the reaction cyclo[CH(O)CH2CH2CHCHCH2CH2CH]* → cod* + O* on Ru(0001), cod: 1,5-cyclooctadiene; harmonic transition-state theory on rev-vdW-DF2 (remark: this method missed its lab check on barriers); log10 of the forward rate constant in s⁻¹ (200 °C) 5.4; log10 of the forward rate constant in s⁻¹ (300 °C) 6.8; log10 of the forward rate constant in s⁻¹ (400 °C) 7.8; log10 of the backward rate constant in s⁻¹ (300 °C, per site at unit coverages) -2.8
α-cristobalite SiO₂(101), θ(F) = 4.9 nm⁻², reaction Si* + F* + Hacnac(g) → Si(acnac)* + HF(g) (acnac = 4-iminopent-2-en-2-olate) at a top Si atom (originally bonded to 3 O and 1 F), 1.63 nm² supercell; RPBE//r2SCAN+rVV10 (remark: not checked against measurements); reaction energy of the ligand's uptake 1.01 eV
a-Ta₂O₅, reaction Ta-O + NH3 → Ta-NH2 + H-O of one molecule with one Ta-O bond, a single 1.92 Å bond, picked for its low product energy, between the attacked Ta (bound to 5 O) and the leaving O (bound to 2 Ta, bond angle 153°); r2SCAN+rVV10 (remark: barely checked against measurements; a learned potential made the glass; probably about 0.2 eV too low, to judge by coupled cluster on molecules; the search is unsure in glasses with a metal; the attacked bond doesn't fully break); transition-state energy (relative to the free gas and the empty glass) 0.90 eV; activation barrier (from the molecule's lowest state beside the bond) 1.71 eV
an isolated pair of neutral Be and Al atoms, lowest electronic state found, classical scattering by the repulsive part of the potential, by centre-of-mass energy; scalar-relativistic MP2 (remark: not checked against measurements); momentum-transfer cross section (at 100 eV) 1.55 Å²; momentum-transfer cross section (at 300 eV) 0.733 Å²; momentum-transfer cross section (at 1000 eV) 0.267 Å²; momentum-transfer cross section (at 3000 eV) 0.0832 Å²